DFT results

## molybdenum (Im-3m), randomly distributed substitutional Ag on Mo sites, concentration of 3.0 per 100 host sites
DFT-PBEsol results
typical Ag–Ag nearest-neighbor distance: 5.31 Å
typical nearest-neighbor distance from Ag to Mo: 2.76 Å
typical Mo–Mo nearest-neighbor distance: 2.68 Å

## IGZO (P2/m), N_O-Si_Ga, cation-ordered cell, O site with 2 Ga + 2 Zn neighbours and average bond length 2.03 Å, M = 1 μB at charge +1, M = 0 μB at charge 0
r²SCAN + one-dimensional multiphonon theory with HSE06 coupling results
remark: such values missed their lab check badly, and real capture can be far faster
σn (direct multiphonon, 300 K, q = +1): 1.7e-14 cm²

## amorphous In-Ga-Zn-O (In:Ga:Zn = 3:1:1), In atom (bonded to 6 O; 3.50 Å from the defect) at an O vacancy holding one H (charge +1; as H on metal; the missing O was bonded to 3 In and 1 Zn; nearest metals In at 2.1 Å, In at 2.2 Å, Zn at 2.6 Å, In at 2.7 Å and Zn at 2.9 Å)
DFT-r2SCAN results
remark: not checked against measurements; a learned potential made the glass; without the cell's charged background, about 0.2 eV higher per unit of positive charge; with the core hole its sign may differ
initial-state In 1s core-level binding energy shift relative to the In average in the defect-free film: -0.16 eV
In 1s BE shift (initial state only, same atom, defective minus pristine): 0.06 eV

## acid hydrolysis of the Si–O bond in the SiGe cluster model Si(GeH3)3-OH by aqueous H3O⁺, 3 additional explicit water molecules, 1 M etchant, associative mechanism
PBE0-D3(BJ)/SMD//B3LYP-D4 results
remark: this method missed its lab check; probably too high, as the hydronium must stay beside the bond
Gibbs free energy barrier at 25 °C (largest rise from the reactants or any preceding minimum): 67.4 kJ mol⁻¹
log₁₀(k_TST/s⁻¹) per bond (25 °C, [etchant] = 1 M): 1.0

## α-Al2O3 (R-3c), interstitial Ta, charge +1, spin 1, about S6 symmetry, nucleus: O with 4 Al at 1.87 to 2.23 Å and 1 Ta at 2.15 Å, 2.15 Å from the atom with the most spin, mean of 6 alike
r²SCAN on HSE06 geometries results
¹⁷O quadrupole coupling constant: -1.40 MHz
net spin within the atom's Voronoi cell: 0.085 electrons

## vacant O site with 2 N occupying 2 adjacent O sites, near the amorphous HfO2/amorphous In2O3 interface, in the amorphous In2O3, 2.4 Å away from interface 1
HISS results
remark: one site in one model; the defect moves or rebonds away from this site; an unsure charge correction; the same calculation in HSE06 missed its lab check
thermodynamic charge-state transition energy (+6/+5) measured from the valence band top of amorphous In2O3: 1.91 eV

## rock-salt MgO with 4 Al for Mg and 2 Mg vacancies in 16 formula units, lowest arrangement found, stress-free, space group C2/m, pseudocubic axes a ≤ b ≤ c, single domain at 0 K and fixed strain
r²SCAN+rVV10 with PBEsol's Born charges and ε∞ results
remark: this method missed its lab check; r2SCAN+rVV10 misses the rise in permittivity seen in real (Be,Mg)O films
Tr(ε_static)/3: 16.5
static k-value in the a direction: 30.1
zero-frequency dielectric constant for E ∥ b: 9.43
zero-frequency relative permittivity for E ∥ c: 9.88

## a single F adatom on Pt(111)
transition-state theory on RPBE with r²SCAN+rVV10's prefactor results
remark: the same calculation in r2SCAN+rVV10 missed its lab check on barriers; the program warned about an electronic state
jump rate per path along the easiest diffusion direction at 25 °C: 2.2e+08 s⁻¹
jump rate per path along the easiest diffusion direction at 100 °C: 1.5e+09 s⁻¹
jump rate per path along the easiest diffusion direction at 250 °C: 1.3e+10 s⁻¹
jump rate per path along the easiest diffusion direction at 400 °C: 4.5e+10 s⁻¹